Computed values

* BaTeS2 (P-421m), (100) surface, 14.4 Å film: r2SCAN mean nearest-neighbour distance 2.628 Å, film thickness measured between the outermost atomic centers 13.72 Å, closest atom–atom distance 2.400 Å
* orthorhombic GeSnSTe (Amm2, #38), freestanding sheet, 1 layer: rev-vdW-DF2 mean nearest-neighbour distance 2.649 Å, height difference Δz between the highest and lowest atoms 2.916 Å, lattice parameter along the a axis 4.192 Å
* orthorhombic GaAu (001) surface (Pnma, #62), 6.5 Å film: PBE mean nearest-neighbour distance 2.628 Å, film thickness measured between the outermost atomic centers 5.108 Å, closest atom–atom distance 2.621 Å
* monoclinic zirconium titanate (ZrTiO<sub>4</sub>) (C2/m, #12), (001) surface plane, 12.9 Å film: PBEsol mean nearest-neighbour distance 1.896 Å, film thickness measured between the outermost atomic centers 12.62 Å, closest atom–atom distance 1.619 Å
* GaRbF<sub>4</sub>, (100) slab, about 7 Å thick (on the ordered crystal's own axes), with Br for the outermost F: LDA (remark: doubtful) mean nearest-neighbour distance 2.071 Å, height difference Δz between the highest and lowest atoms 7.910 Å, shortest interatomic distance between a substituted site and the remainder of the film 2.421 Å
* cubic mercury telluride (HgTe) (F-43m, #216), (110) surface plane, 11.7 Å film: PBE mean nearest-neighbour distance 2.829 Å, film thickness measured between the outermost atomic centers 9.807 Å, closest atom–atom distance 2.806 Å
* BiSbSe3 (Pnma), (100) surface, 5.8 Å film: PBE mean nearest-neighbour distance 2.709 Å, film thickness measured between the outermost atomic centers 5.452 Å, closest atom–atom distance 2.582 Å
* tetragonal AgLi<sub>2</sub>F<sub>6</sub> (100) surface (P4<sub>2</sub>/mnm, #136), 9.5 Å film: PBEsol mean nearest-neighbour distance 1.891 Å, film thickness measured between the outermost atomic centers 9.178 Å, closest atom–atom distance 1.788 Å
* Pb3CdS4 (R-3m), (11-20) surface, 4.1 Å film: PBEsol mean nearest-neighbour distance 2.626 Å, film thickness measured between the outermost atomic centers 2.173 Å, closest atom–atom distance 2.563 Å
* rutile-type tungsten dioxide (100) surface, 12.5 Å film: PBE mean nearest-neighbour distance 1.951 Å, film thickness measured between the outermost atomic centers 12.61 Å, closest atom–atom distance 1.882 Å
* rhombohedral In<sub>2</sub>PSb (11-20) surface (R3m, #160), 6.6 Å film: PBEsol mean nearest-neighbour distance 2.609 Å, film thickness measured between the outermost atomic centers 5.206 Å, closest atom–atom distance 2.515 Å
* Ti2C (Fd-3m), (001) surface, 4.3 Å film: PBEsol mean nearest-neighbour distance 2.079 Å, film thickness measured between the outermost atomic centers 2.309 Å, closest atom–atom distance 2.070 Å
* rhombohedral InSbTe<sub>3</sub> (R3m, #160), freestanding sheet, 1 layer: PBE+D3(BJ) mean nearest-neighbour distance 2.975 Å, height difference Δz between the highest and lowest atoms 7.132 Å, lattice parameter along the a axis 4.251 Å
* PdSe2 (Pa-3), (100) surface, 12.4 Å film: PBEsol mean nearest-neighbour distance 2.458 Å, film thickness measured between the outermost atomic centers 10.84 Å, closest atom–atom distance 2.399 Å
* orthorhombic Mo<sub>3</sub>WNb<sub>2</sub> (010) surface (Cmm2, #35), 9.0 Å film: PBEsol mean nearest-neighbour distance 2.688 Å, film thickness measured between the outermost atomic centers 6.870 Å, closest atom–atom distance 2.640 Å
* zinc-blende BP (F-43m), (110) surface, 16.0 Å film: PBEsol mean nearest-neighbour distance 1.937 Å, film thickness measured between the outermost atomic centers 14.65 Å, closest atom–atom distance 1.888 Å